First-principles data

Crystal	Space group	Case	Theory	Remark	Result
Hf3CN2	P-3m1	-1% uniaxial strain along [0001]	DFT-LDA	-	DOS within ~0.2 eV of EF 0.262 states/eV per atom; energy difference ΔE with respect to the unstrained lattice 1.454 meV atom⁻¹; uniaxial tensile stress (negative in compression) -4.085 GPa
TiN	-	+1.6% uniaxial strain along [111]	GGA-PBEsol	-	DOS within ~0.2 eV of EF 0.410 states/eV per atom; Fermi velocity averaged over the Fermi surface 7.174 10⁵ m/s; energy difference ΔE with respect to the unstrained lattice 2.999 meV atom⁻¹; uniaxial tensile stress (negative in compression) 6.902 GPa
monoclinic Zr2TaNbSi4	P2/m, no. 10	-2% biaxial strain in the (100) plane	r²SCAN	-	DOS within ~0.2 eV of EF 0.528 states/eV per atom; energy difference ΔE with respect to the unstrained lattice 6.886 meV atom⁻¹; average in-plane normal stress (+ tensile, − compressive) -3.163 GPa
trigonal Ti4Nb2CN	P-3m1, no. 164	-	r²SCAN	-	DOS within ~0.2 eV of EF 0.928 states/eV per atom
hexagonal NbMoSe4	P-6m2, no. 187	+1.5% biaxial strain in the (0001) plane, other dimensions held	GGA-PBEsol	-	DOS within ~0.2 eV of EF 0.479 states/eV per atom
S	Pm-3m	-	DFT-LDA	-	DOS within ~0.2 eV of EF 0.467 states/eV per atom; Fermi velocity averaged over the Fermi surface 14.72 10⁵ m/s
monoclinic AgInSn	Cm, no. 8	+2% biaxial strain in the (010) plane, other dimensions held	revPBE	-	DOS within ~0.2 eV of EF 0.462 states/eV per atom
cubic InS	Fm-3m, no. 225	-	r²SCAN	-	DOS within ~0.2 eV of EF 0.469 states/eV per atom; Fermi velocity averaged over the Fermi surface 7.920 10⁵ m/s; shear modulus (VRH average) 11.10 GPa; E_Hill 31.53 GPa; elastic modulus C11 72.94 GPa; elastic modulus C12 62.77 GPa
orthorhombic LaTe3	Cmcm, no. 63	+2% uniaxial strain along [010]	DFT-LDA	-	DOS within ~0.2 eV of EF 0.234 states/eV per atom; energy difference ΔE with respect to the unstrained lattice 1.664 meV atom⁻¹; uniaxial tensile stress (negative in compression) 0.828 GPa
cubic AgAu2In	F-43m, no. 216	on the lattice of AgCu2In	WC	-	DOS within ~0.2 eV of EF 0.225 states/eV per atom; Fermi velocity averaged over the Fermi surface 14.99 10⁵ m/s
Li2AgBi	F-43m	-	r2SCAN+SOC	doubtful	DOS within ~0.2 eV of EF 0.050 states/eV per atom
AuO2F6	P-1	at 4.5 GPa	DFT-LDA	doubtful: the average over energy may be far from the value at the Fermi level itself, and can even change the other way	DOS within ~0.2 eV of EF 0.840 states/eV per atom
orthorhombic TiTaGe2Si2	F222, no. 22	-0.75% uniaxial strain along [100]	r2SCAN+rVV10	-	DOS within ~0.2 eV of EF 0.268 states/eV per atom
rhombohedral RhPt	R-3m, no. 166	+0.8% biaxial strain in the (0001) plane	GGA-PBEsol	-	DOS within ~0.2 eV of EF 1.664 states/eV per atom; Fermi velocity averaged over the Fermi surface 4.305 10⁵ m/s; energy difference ΔE with respect to the unstrained lattice 2.513 meV atom⁻¹; average in-plane normal stress (+ tensile, − compressive) 3.899 GPa
RuRh	C2	at 16 GPa	r²SCAN	-	DOS within ~0.2 eV of EF 0.856 states/eV per atom
orthorhombic TiVGe4	F222, no. 22	+3% uniaxial strain along [010], other dimensions held	r²SCAN	-	DOS within ~0.2 eV of EF 0.452 states/eV per atom; energy difference ΔE with respect to the unstrained lattice 9.470 meV atom⁻¹; uniaxial tensile stress (negative in compression) 6.092 GPa